Simulation summary

Calculations on PdAuSn6Bi2 (P2) (-2.4% biaxial strain in the (100) plane) with GGA-PBEsol yield a strain energy per atom of 7.334 meV per atom and a mean in-plane normal stress in the tension-positive convention of -1.826 GPa.
Calculations on delta-MoN (P63mc) (-0.5% biaxial strain in the (0001) plane) with MACE-MPA-0 (machine-learned potential) (remark: doubtful) yield a strain energy per atom of 0.955 meV per atom and a mean in-plane normal stress in the tension-positive convention of -3.548 GPa.